Task: estimate the HSE06 result for La3FeGe (P4mm).
Answer: calculated band gap 0.00 eV

Q: What does GGA-PBEsol give for BaLa2O3 (P-3m1)?
A: The calculated band gap is 0.00 eV.